crystal	symmetry	system	method	remark	highest zone-center phonon frequency [cm-1]
La2CuAl3	P3m1, No. 156	-	GGA-PBEsol	without LO-TO splitting	350
Ru3RhAl4	Cmmm, No. 65	-	PET-OMat-S (machine-learned potential)	without LO-TO splitting	341
CuAlSe2	P63/mmc	-	GGA-PBEsol	without LO-TO splitting	389
HfTiNbGe	P4mm	on the lattice of HfTiNbSn	HSE	without LO-TO splitting	233
Ca2AsSb2	Immm, No. 71	-	GGA-PBEsol	without LO-TO splitting	220
VF5	P4/n	-	SevenNet-l3i5+D3(BJ) (machine-learned potential)	without LO-TO splitting	769
Ag2TeI6	P-31m, No. 162	-	r²SCAN+D3(BJ)	without LO-TO splitting	151
MoHgInF6	P312	on the lattice of MoZnInF6	r²SCAN	without LO-TO splitting	474
Cu5Sn2	P4/mmm, No. 123	-	MACE-MPA-0 (machine-learned potential)	without LO-TO splitting	194
RuCo2Ag	P3m1, No. 156	-	r²SCAN	without LO-TO splitting	300
Ga4Al2Sb3P3	P3m1, No. 156	-	r²SCAN	without LO-TO splitting	429
LiGaS2	P-4m2	-	GGA-PBEsol	without LO-TO splitting	408